{"compound": "Tc2FeGe3 (technetium iron germanide)", "space_group": "Cmmm", "method": "DFT-r2SCAN", "ρ_calc [g cm⁻³]": 7.86, "formation energy ΔEcp relative to the most competing phases [meV/atom]": 174, "energy of cohesion [eV per atom]": 4.81, "DOS(EF) [per eV per atom]": 0.70}